When Li2MnTa3O8 (R3m) is calculated with MACE-MPA-0 (machine-learned potential), the G_VRH is 29.31 GPa, the aggregate Young's modulus Y (VRH) is 79.49 GPa, the C11 is 188.8 GPa, the C12 is 100.7 GPa, the C13 is 49.91 GPa and the C33 is 106.8 GPa.
When Cu2InAlO4 (P-3m1) is calculated with r2SCAN, the G_VRH is 52.24 GPa, the aggregate Young's modulus Y (VRH) is 141.1 GPa, the C11 is 211.2 GPa, the C12 is 91.79 GPa and the C13 is 109.9 GPa.
When cinnabar cadmium telluride (P3121) (in the HgTe lattice) is calculated with PBEsol, the G_VRH is 17.33 GPa, the aggregate Young's modulus Y (VRH) is 44.21 GPa, the C11 is 49.38 GPa, the C12 is 14.72 GPa, the C13 is 28.01 GPa and the C33 is 65.86 GPa. Experiment gives CdTe (F-43m) a Young's modulus of 38.1 GPa (literature aggregate value). Experiment gives unstrained CdTe (F-43m) a shear modulus of 14.2 GPa.
When CuCl (copper(I) chloride) (Fm-3m) is calculated with GFN1-xTB (tight binding), the G_VRH is 25.37 GPa, the aggregate Young's modulus Y (VRH) is 69.22 GPa, the total energy per atom referenced to the wurtzite (B4) structure is 45.43 meV/atom and the Hill-averaged Poisson ratio is 0.364. Experiment gives CuCl (F-43m) a shear modulus of 8.9 GPa and a Young's modulus of 24.8 GPa. Experiment gives CuCl (zincblende, F-43m) a Poisson's ratio of 0.396 (Hill average from single-crystal stiffnesses, ultrasonic pulse).